DFT results

At the HSE06 on r2SCAN geometries level, germanium on the indium sublattice at the In-core Lomer dislocation in InP (F-43m) (Burgers vector 1/2⟨110⟩, line along ⟨110⟩, glide plane (001), core structure: 5/7 ring, one defect per 16.7 Å of line) (remark: not checked against measurements; the crystal between the cell's cores is strongly sheared) shows a most stable charge state at the dislocation core with the Fermi level at mid-gap of 1 e and a stable q (bulk site, E_F − E_V = E_g/2) of 1 e.
According to HSE06 on r2SCAN geometries, Cr substituting for Si at an undissociated screw dislocation in Si (Fd-3m) (Burgers vector 1/2⟨110⟩, line along ⟨110⟩, core structure: glide set, reconstructed with a double period, one defect per 15.4 Å of line) (remark: not checked against measurements) has a most stable charge state at the dislocation core with the Fermi level at mid-gap of -1 e, a stable q (bulk site, E_F − E_V = E_g/2) of 0.00 e, a 0/-1 charge-state transition energy at the dislocation core, referenced to the bulk valence band edge of 0.33 eV and a Fermi level above the bulk VBM at which the defect in the bulk changes between charge states 0 and -1 of 0.88 eV.
At the HSE06 on r2SCAN geometries level, P_C at the C core of the basal-plane 90° Shockley partial dislocation in CSi (P63mc) (4H polytype, Burgers vector 1/3⟨1-100⟩, line along ⟨11-20⟩, glide plane (0001), core structure: glide set, with the double-period reconstruction, one defect per 12.3 Å of line) (remark: not checked against measurements) shows a most stable charge state at the dislocation core with the Fermi level at mid-gap of 1 e, a stable q (bulk site, E_F − E_V = E_g/2) of 1 e and a +1/-1 charge-state transition energy at the dislocation core, referenced to the bulk valence band edge of 2.66 eV.
At the PBEsol on r2SCAN geometries level, a single interstitial Ti atom in a-Al2O3 (E_F at midgap) (remark: not checked against measurements; a learned potential made the glass) shows a thermodynamically stable charge state of 3 e.
According to r2SCAN+rVV10 on r2SCAN geometries, a single interstitial Ni atom in a-Y2O3 (E_F at midgap) (remark: not checked against measurements; a learned potential made the glass) has a thermodynamically stable charge state of 1 e.